DFT results

compound  symmetry  case  method  remark  defect formation energy [eV]
LaCa2Se3  P-3m1  neutral native Se interstitial (Se_i), 24-atom cell, from the pure elements  DFT (PBEsol)  -  1.43
SnPb3Se3Te  Amm2  neutral Te on the Se site (TeSe) (next to 5 Pb and 1 Sn), 32-atom cell, from the pure elements  hybrid DFT (HSE06)  doubtful: it includes the strain energy of another functional's geometry  0.21